{"compound": "ScNi on AlGaSb2(001)", "method": "r²SCAN with HSE06 band edges", "remark": "this method failed its lab check", "φBn [eV]": 0.26, "φBp [eV]": 0.59}
{"compound": "c-BN(001) covered by ScH2", "method": "DFT-r2SCAN", "specific interface energy γi [J/m²]": 2.47}
{"compound": "Yb3Si5(10-10) (P-62m)/CdBr2(0001) (P63mc) [4H polytype]", "method": "r²SCAN+rVV10", "minimum distance across the interface d_min [Å]": 3.06, "dipole-induced potential shift at the interface [eV]": -0.53}
{"compound": "Sb2S3(100) (Pnma)/BaTiO3(11-20) (R3m)", "method": "r²SCAN+rVV10", "W_sep [J/m²]": 0.62, "minimum distance across the interface d_min [Å]": 2.35, "dipole-induced potential shift at the interface [eV]": 0.54}
{"compound": "P42/mnm RuIn3(100) on I-43d Sc4C3(100)", "method": "r²SCAN+rVV10", "minimum distance across the interface d_min [Å]": 2.21}
{"compound": "amorphous Sm0.9Si0.1O1.55 on 4H-SiC", "method": "dielectric-dependent PBE0", "remark": "a learned potential made the glass; 4f levels left out", "theoretical electronic band gap of the insulating layer [eV]": 5.496}
{"compound": "TlCl(110) (Pm-3m)/Ga2O3(01-12) (R-3c)", "method": "r²SCAN+rVV10", "W_sep [J/m²]": 0.61, "minimum distance across the interface d_min [Å]": 2.40, "dipole-induced potential shift at the interface [eV]": -0.55}
{"compound": "CoTl on amorphous HfO2", "method": "DFT-r2SCAN", "remark": "a learned potential made the glass", "Φm of the separated electrode [eV]": 3.653, "work per unit area to separate the interface without relaxation [J/m²]": 0.327}
{"compound": "Ni3Be electrode on amorphous HfO2", "method": "r²SCAN with HSE06 band edges", "remark": "a learned potential made the glass; doubtful", "φBp [eV]": 3.627}
{"compound": "P42/mnm SnO2(110) on Pnma SrY2O4(001)", "method": "r²SCAN+rVV10", "W_sep [J/m²]": 1.45, "minimum distance across the interface d_min [Å]": 1.98, "dipole-induced potential shift at the interface [eV]": 1.46}
{"compound": "crystalline Re electrode on amorphous ZrO2, with 4.5 interfacial O atoms per nm²", "method": "DFT-r2SCAN", "remark": "a learned potential made the glass", "Φm of the separated electrode [eV]": 5.418, "work per unit area to separate the interface without relaxation [J/m²]": 2.230}
{"compound": "Pt(110) (Fm-3m)/GaN(110) (F-43m)", "method": "r²SCAN+rVV10", "minimum distance across the interface d_min [Å]": 2.10, "dipole-induced potential shift at the interface [eV]": 0.57}
{"compound": "Si(110) covered by ScRh3", "method": "DFT-r2SCAN", "specific interface energy γi [J/m²]": -1.76}
{"compound": "N-terminated diamond(111) covered by IrSi", "method": "r²SCAN with HSE06 band edges", "remark": "this method failed its lab check", "φBn [eV]": 1.33, "φBp [eV]": 3.96}
{"compound": "Cmc21 Ca3Ti2O7(110) on Pnma YScO3(110)", "method": "r²SCAN+rVV10", "W_sep [J/m²]": 2.22, "minimum distance across the interface d_min [Å]": 1.89, "dipole-induced potential shift at the interface [eV]": -0.96}
{"compound": "interface of K0.5Ag0.5NbO3 with PbHf0.25Sn0.75O3, strained to KTaO3 (001)", "method": "a dielectric-dependent hybrid + spin-orbit coupling", "remark": "this method failed a lab check: barrier for electrons", "CBO (second layer − the first layer) [eV]": 0.855}
{"compound": "YB4(100) (P4/mbm)/PdSe(100) (P42/mbc)", "method": "r²SCAN+rVV10", "minimum distance across the interface d_min [Å]": 2.00, "dipole-induced potential shift at the interface [eV]": -1.32}
{"compound": "1L-PtTe2/1L-HfS2", "method": "r²SCAN+rVV10", "remark": "unreliable, as it has next to no gap", "interlayer adhesion energy [meV Å⁻²]": 14.78, "interlayer separation [Å]": 3.484, "interface dipole (ID) [eV]": -0.266}
{"compound": "largely disordered TaY on amorphous Al2O3 with 7 O/nm² between them", "method": "DFT-r2SCAN", "remark": "a learned potential made the glass", "Φm of the separated electrode [eV]": 3.090}
{"compound": "TaO2(100) (P42/mnm)/Ta3N5(110) (Cmcm)", "method": "r²SCAN+rVV10", "minimum distance across the interface d_min [Å]": 2.00, "dipole-induced potential shift at the interface [eV]": 1.07}
{"compound": "largely disordered CdHf on amorphous HfSiO4 with 7 O/nm² between them", "method": "DFT-r2SCAN", "remark": "a learned potential made the glass", "Φm of the separated electrode [eV]": 4.216}
{"compound": "Fm-3m ScS(100) on I-42d CaGeN2(110)", "method": "r²SCAN+rVV10", "minimum distance across the interface d_min [Å]": 2.02, "dipole-induced potential shift at the interface [eV]": 0.45}
{"compound": "diamond(111) covered by PdSn", "method": "r²SCAN with HSE06 band edges", "remark": "this method failed its lab check", "φBn [eV]": 4.12, "φBp [eV]": 1.18}
{"compound": "Fm-3m ZrO2(111), distorted by relaxation, on I41/amd Mo2N(001)", "method": "r²SCAN+rVV10", "remark": "an idealized interface; this method failed its lab check", "reciprocal of the frozen-ion interface capacitance per unit area [m²/F]": -1.2, "frozen-ion interfacial contribution to the equivalent oxide thickness [Å]": -0.4}
{"compound": "Ge(111) covered by MoIr3", "method": "r²SCAN with HSE06 band edges", "remark": "this method failed its lab check", "φBn [eV]": 0.57, "φBp [eV]": 0.08}
{"compound": "Fm-3m MgSe(100) on P-3m1 SnSe2(0001)", "method": "r²SCAN+rVV10", "W_sep [J/m²]": 0.27, "minimum distance across the interface d_min [Å]": 3.27, "dipole-induced potential shift at the interface [eV]": -0.15}
{"compound": "amorphous Si0.8Zr0.2O2 in contact with Ga2AsSb", "method": "r²SCAN with hybrid band edges", "remark": "a learned potential made the glass; this method failed its lab check", "CBO (insulator − the semiconductor) [eV]": 3.943, "VBO (semiconductor − the insulator) [eV]": 4.633}
{"compound": "crystalline W3AlN4 electrode on amorphous HfO2", "method": "DFT-r2SCAN", "remark": "a learned potential made the glass", "Φm of the separated electrode [eV]": 4.347, "work per unit area to separate the interface without relaxation [J/m²]": 2.268}
{"compound": "GaSb(100) covered by V2C", "method": "DFT-r2SCAN", "specific interface energy γi [J/m²]": 1.14}
{"compound": "CuPd(110) on HfO2(110) (polar orthorhombic hafnia structure)", "method": "r²SCAN+rVV10", "remark": "this method failed a lab check: a work of adhesion's change between two substrates", "W_sep [J/m²]": 1.65, "adhesion energy Wad (capped at twice the metal's surface energy) [J/m²]": 1.65, "wetting angle θ [°]": 99}
{"compound": "GaIn electrode on amorphous SiO2", "method": "r²SCAN with HSE06 band edges", "remark": "a learned potential made the glass; doubtful", "φBp [eV]": 5.172}
{"compound": "V on BAs(001)", "method": "r²SCAN with HSE06 band edges", "remark": "this method failed a lab check: a barrier's change between two contacts on one III–V crystal; this method failed a lab check: a barrier's change between two nitrides or other such compounds on Si or Ge", "φBn [eV]": 0.85, "φBp [eV]": 0.91}